DFT results

With HSE06, we obtain for Pt incorporated on the Fe sublattice in L12 FePd3 (1-in-8 replacement) (remark: doubtful: it includes the strain energy of another functional's geometry) a substitution energy of 0.98 eV.
Calculations on Cd incorporated on the Mg sublattice (site 2 of 3) in Mg6LaCu2 (P4/mmm, no. 123) (1-in-24 replacement) with PET-OMat-S (machine-learned potential) yield a substitution energy of -0.37 eV.
Calculations on Ge substituting for Nb (site 1 of 2) in NbSe2 (P63/mmc) (1 in 12) with r2SCAN+D3(BJ) yield a substitution energy of 3.05 eV.
Calculations on Bi incorporated on the Sb sublattice in Ca5Sb3 (P63/mcm, no. 193) (1-in-12 replacement) with PET-MAD-S 1.6 (machine-learned potential) yield a substitution energy of 0.45 eV.
Calculations on Na incorporated on the Cr sublattice in Cr2GaC MAX phase (1-in-16 replacement) with TM (remark: doubtful: it includes the strain energy of another functional's geometry) yield a substitution energy of 3.06 eV.
With r2SCAN, we obtain for Ni incorporated on the Co sublattice in ScCo2ZnGe2 (P-3m1, no. 164) (1-in-12 replacement) a substitution energy of -0.40 eV.
Calculations on W incorporated on the As sublattice in tetragonal ADA (H6AsNO4) (1-in-4 replacement) with HSE06 (remark: doubtful: it includes the strain energy of another functional's geometry) yield a substitution energy of -1.07 eV.
Calculations on Sn incorporated on the Ge sublattice (10-fold site) in LaGe5 (Immm, no. 71) (1-in-20 replacement) with PBEsol yield a substitution energy of 0.00 eV.